Calculated properties

HRhS2 (Pmn2_1), +2% biaxial strain in the (010) plane, other dimensions held by DD-RSH-CAM → theoretical minimum direct band gap 1.764 eV
Cs2PdH3Cl (Amm2) by DFT-PBEsol → theoretical minimum direct band gap 2.236 eV
Ca2AsCl (P4/mmm) by DFT-HSE06 → theoretical minimum direct band gap 0.899 eV
Pb2SnSTe2 (P3m1), at 1.5 GPa by DFT-HSE06 → theoretical minimum direct band gap 0.661 eV
RbAgGe2 (P4/mmm) by DFT-HSE06 → theoretical minimum direct band gap 1.247 eV
defect chalcopyrite zinc gallium sulfide by B1WC → theoretical minimum direct band gap 3.436 eV
CdO (R3m) by B3LYP+SOC → theoretical minimum direct band gap 1.352 eV; vs expt.: CdO (Fm-3m): smallest direct gap 2.29 eV (polycrystal, optical, degenerate n-type, annealed at 1000 C, Burstein-shifted, photocurrent spectroscopy)
NaSr2AcTe2Se2 (P2/m), +1% uniaxial strain along [010] by DFT-HSE06 → theoretical minimum direct band gap 2.097 eV